Computed values

With HSE06 on r²SCAN geometries, we obtain for a Zn atom (neighbours O at 1.96, 2.01 and 2.10 Å; nearest metal Ga at 2.71 Å; 1.61 Å from the defect) at an O vacancy (charge +1; the missing O was bonded to 1 In, 1 Ga and 2 Zn; nearest metals Zn at 1.6 Å, Ga at 1.9 Å, Zn at 2.3 Å, In at 3.0 Å and Ga at 3.2 Å) in amorphous InGaZnO$_4$ (a-InGaZnO$_4$) (remark: not checked against measurements; a learned potential made the glass; the structure isn't a minimum in HSE06; the isotropic part lacks core polarization; this form is never the stable one in HSE06) a ⁶⁷Zn isotropic hyperfine parameter A$_{iso}$ of 275 MHz, a ⁶⁷Zn hyperfine coupling A$_{xx}$ (smallest-magnitude principal value) of 265 MHz, a zinc-67 principal hyperfine parameter A of intermediate magnitude of 267 MHz and a largest-magnitude principal value of the ⁶⁷Zn hyperfine tensor of 293 MHz.